tetragonal C2TiV in P4/mmm, (110) surface, 12.6 Å thin film | DFT (LDA) | DOS within ~0.2 eV of EF: 0.349 states/eV per atom
full-Heusler AlRu2Ta, (110) surface, 6.5 Å thin film | DFT-PBEsol | DOS within ~0.2 eV of EF: 0.765 states/eV per atom
TaNb4Ru5 in C2/m, (100) surface, 13.2 Å film | DFT-r2SCAN | DOS within ~0.2 eV of EF: 0.633 states/eV per atom
trigonal AuPdSn2 in P-3m1, (11-20) surface, 8.4 Å thin film | WC | DOS within ~0.2 eV of EF: 0.549 states/eV per atom
cubic CuSe in F-43m, (110) surface, 9.6 Å thin film | PBE+D4 | DOS within ~0.2 eV of EF: 0.806 states/eV per atom
Ru3Pt in Pm-3m, (111) surface, 4.4 Å film | DFT-PBEsol | DOS within ~0.2 eV of EF: 1.498 states/eV per atom
TiNbC2 in R-3m, (11-20) surface, 4.6 Å film | DFT-PBE | DOS within ~0.2 eV of EF: 0.573 states/eV per atom
Al, (0001) film, ca. 12 Å thick, outermost aluminum exchanged for germanium | DFT-PBEsol (remark: doubtful) | DOS within ~0.2 eV of EF: 0.407 states/eV per atom